Simulation summary

bare Co(0001) versus methylated amorphous SiO2 (a model of SiOCH), with 2.8 Si-CH3 and 1.4 OH per nm², initial uptake of bis(ethylcyclopentadienyl)ruthenium after the inhibitor aniline (100 Pa; a layer with a one-molecule gap in each cell wherever it stays), precursor at 10 Pa by transition-state theory on optB88-vdW//r2SCAN+rVV10 (no better than guessing on published processes) (remark: r2SCAN+rVV10 missed its lab check on sticking probabilities; first steps on ideal surfaces, not a film's selectivity; one patch of a glass that a learned potential made; the limits are for a further step that takes 1 s or no time; the slab may have a lower form; this approach missed its lab check on selectivity; uptake on Co(0001) may be too high; uptake on SiOCH is rough) -> lower limit of the common logarithm of the Co(0001)-to-SiOCH uptake-rate ratio at 150 °C 14.4, upper limit of the common logarithm of the uptake rate on Co(0001) divided by that on SiOCH, 150 °C 18.1